Computed values

Compound & Case & Method & Remark & Result \\
\hline
SiPh(OMe)3 adsorbed on amorphous Si2N2O with 1.7 NH2, 3.4 OH and 3.4 NH per nm² & coverage 0.85 per nm², intact & r²SCAN+rVV10 & one small patch, and a learned potential made the glass; the surface is metastable, as it has a lower form & adsorbate charge state from Bader charge analysis (net charge, electron gain negative) 0.02 e; VL shift upon adsorption -0.53 eV \\
O$_2$ on O-precovered Ru(0001) (9.8 O/nm²) & in-plane cell area 1.02 nm² & rev-vdW-DF2 & - & sum of net atomic Bader charges over the adsorbate -0.77 e; adsorbate-induced work function change 0.23 eV; highest harmonic wavenumber of the adsorbate 700 cm-1 \\